r2SCAN-D4/SMD//B3LYP-D4 predicts that the aqueous cleavage of the Si-Si bond of SiHF-Si on an edge of a ten-atom cage cut from silicon and capped with H, as on a (100) face (a cluster model of silicon) by water (3 further explicit waters, in pure water, associative path) (remark: this method missed its lab check) has a Gibbs free energy of the product complex relative to the separated reactants at 25 °C of -55.1 kJ/mol.
ωB97M-V/C-PCM//B3LYP-D4 predicts that the aqueous cleavage of the Si-N bond of Si(NH2)3-NH2 (a cluster model of silicon nitride) by HF2⁻ with NH4⁺ (3 further explicit waters, etchant at 1 mol/L, its parts already together, associative path) (remark: this method missed its lab check) has a Gibbs free energy of the product complex relative to the separated reactants at 25 °C of -73.6 kJ/mol.
r2SCAN-D4/SMD//B3LYP-D4 gives the aqueous cleavage of the Zn-O bond of Zn(OH)(H2O)2-OZn(OH)(H2O)2 (a cluster model of an oxide of In, Ga, Zn or Sn, such as IGZO or ITO) by two HF (1 M pre-complexed etchant, +3 explicit H2O, new metal-ligand bond forms first) (remark: this method missed its lab check; includes the metal's uptake of water; the metal may hold too few waters; forms with a further bridge, which can be much lower, were left out) a Gibbs free energy of the product complex relative to the separated reactants at 25 °C of -63.9 kJ/mol.
PBE0-D3(BJ)/SMD//B3LYP-D4 predicts that the aqueous cleavage of the Sn-O bond of Sn(OH)3-OZn(OH)(H2O)2 (a cluster model of an oxide of In, Ga, Zn or Sn, such as IGZO or ITO) by H2O2 (keeping its O-O bond) (3 additional explicit H₂O, etchant at 1 mol L⁻¹, path starting with binding of the new group at the metal center) (remark: this method missed its lab check; includes the metal's uptake of water; the metal may hold too few waters; forms with a further bridge, which can be much lower, were left out) has a Gibbs free energy of the product complex relative to the separated reactants at 25 °C of -56.5 kJ/mol.
PBE0-D3(BJ)/SMD//B3LYP-D4 predicts that acid hydrolysis of the Si–N bond in the silicon nitride cluster model Si(NH₂)(OH)₂-NH₂ by H₃O⁺ in aqueous solution (3 additional explicit water molecules, 1 M etchant, associative mechanism) (remark: this method missed its lab check) has a Gibbs free energy of the product complex relative to the separated reactants at 25 °C of -93.4 kJ/mol.
DLPNO-CCSD(T)/CBS//B3LYP-D4 plus ωB97M-V/SMD solvation predicts that Si–Si bond breaking by HF attack on SiH₂(OH)-SiH₂OH in water (cluster model for Si) (3 additional explicit water molecules, 1 M etchant, associative mechanism) (remark: this method missed its lab check) has a Gibbs free energy of the product complex relative to the separated reactants at 25 °C of -116.9 kJ/mol.
ωB97M-V/C-PCM//B3LYP-D4 predicts that the aqueous cleavage of the Si-N bond of Si(OH)3-NHSiH3 (a cluster model of silicon nitride) by water (helped by NH4⁺) (3 additional explicit water molecules, 1 M etchant, associative mechanism) (remark: this method missed its lab check) has a Gibbs free energy of the product complex relative to the separated reactants at 25 °C of -9.2 kJ/mol.
ωB97M-V/C-PCM//B3LYP-D4 predicts that the aqueous cleavage of the Si-O bond of Si(OSiH3)2F-OSiH3 (a cluster model of SiO2) by NH2O⁻ (3 further explicit waters, etchant at 1 mol/L, associative path) (remark: this method missed its lab check) has a Gibbs free energy of the product complex relative to the separated reactants at 25 °C of -30.1 kJ/mol.